| crystal | symmetry | case | theory | remark | result |
|---|---|---|---|---|---|
| Sc2Rh5ZnB2 (scandium rhodium zinc boride) | #127 | Hf in dilute solid solution | r2SCAN | it replaces Sc; with a chemical potential of -2.9 eV for the replaced atom | ΔH_sol (elemental solute reference) -2.83 eV |
| SnGe2Si(1 0 1) slab | #122 | top layer Ge, then Sn, from the bulk band edges | r2SCAN | - | electron affinity 3.75 eV |